{"compound": "Ba2Ag3ZnAl4", "space_group": "P-4m2", "system": "neutral vacancy on the Ba sublattice (V_Ba), 40-atom simulation cell", "method": "GGA-PBEsol", "mean outward displacement of first-shell atoms from the defect site [angstrom]": -0.065, "max. displacement of host atoms [angstrom]": 0.277}
{"compound": "Hf2NbC3", "space_group": "P-3m1", "system": "neutral Hf vacancy, 24-atom cell", "method": "r²SCAN", "mean outward displacement of first-shell atoms from the defect site [angstrom]": 0.081, "max. displacement of host atoms [angstrom]": 0.088}
{"compound": "BaCuBi", "space_group": "P-6m2", "system": "neutral Bi-on-Cu antisite, 24-atom cell", "method": "r²SCAN", "mean outward displacement of first-shell atoms from the defect site [angstrom]": 0.384, "max. displacement of host atoms [angstrom]": 0.384}
{"compound": "LiCuAl2Se4", "space_group": "I-42m", "system": "neutral vacancy on the Cu sublattice (V_Cu), 32-atom simulation cell", "method": "r²SCAN", "mean outward displacement of first-shell atoms from the defect site [angstrom]": -0.075, "max. displacement of host atoms [angstrom]": 0.090}
{"compound": "La6In2NO", "space_group": "Fm-3m", "system": "neutral vacancy on the O sublattice (V_O), 40-atom simulation cell", "method": "r²SCAN", "mean outward displacement of first-shell atoms from the defect site [angstrom]": 0.061, "max. displacement of host atoms [angstrom]": 0.061}
{"compound": "ZrFe4P2", "space_group": "P42/mnm", "system": "neutral vacancy on the Fe sublattice (V_Fe), 28-atom simulation cell", "method": "r²SCAN", "mean outward displacement of first-shell atoms from the defect site [angstrom]": -0.065, "max. displacement of host atoms [angstrom]": 0.132}
{"compound": "YScInAl", "space_group": "P4mm", "system": "neutral vacancy on the Sc sublattice (V_Sc), 32-atom simulation cell", "method": "r²SCAN", "mean outward displacement of first-shell atoms from the defect site [angstrom]": -0.186, "max. displacement of host atoms [angstrom]": 0.212}
{"compound": "Sc4CSb2", "space_group": "I4/mmm", "system": "neutral vacancy on the Sc sublattice (V_Sc) (10-fold site), 35-atom simulation cell", "method": "r²SCAN", "remark": "doubtful: a label or description may not fit the structure that was computed", "mean outward displacement of first-shell atoms from the defect site [angstrom]": 0.217}
{"compound": "MgCoCuO4", "space_group": "Imma", "system": "neutral vacancy on the O sublattice (V_O) (3-fold site), 28-atom simulation cell", "method": "r²SCAN", "remark": "doubtful", "mean outward displacement of first-shell atoms from the defect site [angstrom]": 0.389, "max. displacement of host atoms [angstrom]": 1.024}
{"compound": "Sr7Bi3O2", "space_group": "I4/mmm", "system": "neutral vacancy on the O sublattice (V_O), 24-atom simulation cell", "method": "r²SCAN", "mean outward displacement of first-shell atoms from the defect site [angstrom]": 0.074, "max. displacement of host atoms [angstrom]": 0.123}
{"compound": "NbNi2", "space_group": "I4/mmm", "system": "neutral Ni-on-Nb antisite, 27-atom cell", "method": "r²SCAN", "mean outward displacement of first-shell atoms from the defect site [angstrom]": -0.001, "max. displacement of host atoms [angstrom]": 0.311}
{"compound": "KMg4Sb3", "space_group": "P4/mmm", "system": "neutral Sb vacancy (8-fold site), 32-atom cell", "method": "r²SCAN", "mean outward displacement of first-shell atoms from the defect site [angstrom]": -0.137, "max. displacement of host atoms [angstrom]": 0.157}
{"compound": "Zn8S3Se5", "space_group": "R3m", "system": "neutral Se vacancy (site 4 of 5), 48-atom cell", "method": "HSE", "mean outward displacement of first-shell atoms from the defect site [angstrom]": -0.313, "max. displacement of host atoms [angstrom]": 0.590}
{"compound": "Ti2ZnAl", "space_group": "P4/mmm", "system": "neutral Ti-on-Al antisite defect (Ti_Al), 32-atom simulation cell", "method": "r²SCAN", "mean outward displacement of first-shell atoms from the defect site [angstrom]": -0.004, "max. displacement of host atoms [angstrom]": 0.034}
{"compound": "TiRh4Zn2Ga", "space_group": "P4/mmm", "system": "neutral vacancy on the Zn sublattice (V_Zn) (site 2 of 2), 32-atom simulation cell", "method": "r²SCAN", "mean outward displacement of first-shell atoms from the defect site [angstrom]": -0.025, "max. displacement of host atoms [angstrom]": 0.040}
{"compound": "Mg2In9Sn", "space_group": "P4/mmm", "system": "neutral vacancy on the In sublattice (V_In) (site 2 of 4), 24-atom simulation cell", "method": "r²SCAN", "mean outward displacement of first-shell atoms from the defect site [angstrom]": -0.074, "max. displacement of host atoms [angstrom]": 0.202}